First-principles data

Formula & Symmetry & Case & Theory & Remark & Result & measured \\
\hline
CoRu6 & R-3m & - & PBEsol & - & heat of formation 0.15 eV/atom & - \\
thallium oxide Tl2O & R-3m & - & MACE-MPA-0+D3(BJ) (machine-learned potential) & - & heat of formation -0.69 eV/atom & formation enthalpy -41.9 kcal/mol (298 K) \\
BAl4P4As & R3m & - & r2SCAN & - & electron effective mass 0.20 m0 & - \\
Mo3AlC2 MAX phase & - & - & HSE06 & - & second-order elastic constant C33 390.2 GPa; second-order elastic constant C44 109.8 GPa; Poisson's ratio from the Hill-averaged bulk and shear moduli 0.299; polycrystalline longitudinal sound velocity 7.139 km s⁻¹; isotropic aggregate V_S 3.823 km s⁻¹; Debye characteristic temperature from elastic data 552.1 K & - \\
Ag2Sb2MnTe6 & C2/m & - & r2SCAN+rVV10 & - & heat of formation -0.17 eV/atom & - \\
Sc5GeSeS4 & C2/m & - & PBEsol & - & volume 19.5 Å³ per atom & - \\
C6H16Cu2N2O12 & P-1 & pressure: 1.5 GPa & HSE06+D3(BJ) & without LO-TO splitting & highest Γ-point phonon frequency 3596 cm-1 & - \\
magnesium ruthenium hydride Mg2RuH6 & Fm-3m & +2% [111] uniaxial strain, lateral dimensions fixed & r2SCAN & doubtful: two programs disagree under PBEsol & directionally averaged hole effective mass (harmonic mean) 7.253 m0 & - \\
magnesium mercury zinc selenide Mg3HgZn4Se8 & P3m1 & - & SevenNet-l3i5 (machine-learned potential) & - & heat of formation -0.83 eV/atom & - \\
Ag-Bi compound Ag4Bi & C2/m & - & r2SCAN & - & bulk elastic modulus 81 GPa & - \\
C4H10N2S4 & P21/c & +4.5% shear, axes [010] and [001] & r2SCAN+D4 & - & calculated energy gap 0.58 eV & - \\
MgZnPbCrO6 & R3 & - & r2SCAN & - & volume 12.0 Å³ per atom & - \\
Al4CO4 & Cmc21 & +4.5% shear, axes [010] and [100] & LAK & doubtful & directionally averaged hole effective mass (harmonic mean) 5.266 m0 & - \\
Sc4AlSiNO8 & P21/c & - & PBEsol & - & Voigt–Reuss–Hill shear modulus 66.77 GPa; E_VRH 175.6 GPa; Poisson's ratio from the Hill-averaged bulk and shear moduli 0.315; polycrystalline longitudinal sound velocity 8.215 km s⁻¹; isotropic aggregate V_S 4.268 km s⁻¹ & - \\
Ga2TiO5 & Cmcm & - & PBEsol & - & calculated energy gap 2.87 eV & - \\
vanadium molybdenum boride VMoB3 & Amm2 & Amm2-type order, 56% pairs of dissimilar atoms & MACE-MPA-0 (machine-learned potential) & - & configurational energy (C2/m ordering taken as zero) -10.82 meV per atom & - \\